Computed values

DFT (r2SCAN) gives Ce4Os3 (C2/m) a magnetic moment per atom of 0.00 μB/atom.

DFT (r2SCAN) gives Li6O2(O2) (C2) a heat of formation of -1.78 eV atom⁻¹.

DFT (r2SCAN) gives orthorhombic Ta₃W (No. 71) a shear modulus G of 81 GPa and an E of 217 GPa.

DFT (r2SCAN) gives orthorhombic BFe(010) surface (No. 63) a specific surface energy of 2.42 J/m^2.

r2SCAN+rVV10 predicts that rhombohedral CdInSb₂Sr(10-17) surface (No. 166) has an E_vac − E_VBM of 3.87 eV.

DFT (r2SCAN) gives monoclinic HfLaO₆SrY(11-2) surface (No. 4) a specific surface energy of 1.31 J/m^2.

DFT (r2SCAN) predicts that orthorhombic Sb₂SiTi₅ (No. 63) has a compression modulus of 123 GPa.

r2SCAN+rVV10 gives monoclinic O₇W₂Zr (No. 7) a D_calc of 8.01 g/cm3, a formation energy with respect to competing phases of 44 meV/atom, a cohesive energy Ec of 6.96 eV atom⁻¹ and a density of states at the Fermi energy of 0.11 per eV per atom.

r2SCAN+rVV10 predicts that tetragonal CuFeTe₄Zn₂ (No. 121) has a compression modulus of 54 GPa.

DFT (r2SCAN) gives tetragonal Mo₃N₂₀ (No. 141) a magnetic moment per atom of 0.00 μB/atom.

r2SCAN+rVV10 gives monoclinic Cd₅F₅H₆O₇Tl(11-2) surface (No. 6) a specific surface energy of 0.71 J/m^2.

DFT (r2SCAN) gives tetragonal O₂Sn (No. 87) a magnetic moment per atom of 0.00 μB/atom.

HSE06+D3 predicts that orthorhombic Cu₅Se₃ (No. 59) has a magnetic moment per atom of 0.00 μB/atom.

DFT (r2SCAN) gives hexagonal MnN (No. 194) a magnetic moment per atom of 0.00 μB/atom.

r2SCAN+rVV10 gives cubic AuSbSr₂ (No. 225) a D_calc of 6.82 g/cm3, a formation energy with respect to competing phases of 16 meV/atom and a cohesive energy Ec of 3.68 eV atom⁻¹.

DFT (r2SCAN) predicts that Ta4Mn5CoAl2 (P-4m2) has a D_calc of 11.29 g/cm3, a formation energy with respect to competing phases of 66 meV/atom, a cohesive energy Ec of 5.16 eV atom⁻¹ and a density of states at the Fermi energy of 0.38 per eV per atom.

r2SCAN+rVV10 predicts that orthorhombic OTeZn₂ (No. 33) has a magnetic moment per atom of 0.00 μB/atom.

DFT (r2SCAN) gives monoclinic Cu₂LaO₄ (No. 15) a heat of formation of -1.85 eV atom⁻¹.

DFT (r2SCAN) gives orthorhombic Ga₂Pd₃PtSc₂ (No. 26) a D_calc of 9.08 g/cm3, a formation energy with respect to competing phases of 25 meV/atom, a cohesive energy Ec of 4.90 eV atom⁻¹ and a density of states at the Fermi energy of 0.63 per eV per atom.

hybrid DFT (HSE06) gives monoclinic Ba₃Ca₄O₂₄Re₈Sr (No. 6) a computed smallest valence-to-conduction band separation at the same k-point of 1.49 eV, a D_calc of 5.92 g/cm3 and a formation energy with respect to competing phases of 169 meV/atom.

r2SCAN+rVV10 predicts that triclinic Cu₂HgO₄ (No. 2) has a D_calc of 7.31 g/cm3 and a cohesive energy Ec of 3.43 eV atom⁻¹.

DFT (r2SCAN) predicts that Mn2MoN3 (Cm) has a stabilization energy of the best altermagnetic state over the best non-altermagnetic state of -10.1 meV per magnetic atom.

hybrid DFT (HSE06) predicts that orthorhombic Ge₂O₆Si (No. 60) has a magnetic moment per atom of 0.00 μB/atom.

DFT (r2SCAN) gives monoclinic Ba₃P₄Y₂ (No. 11) an average volume per atom of 30.2 Å^3/atom.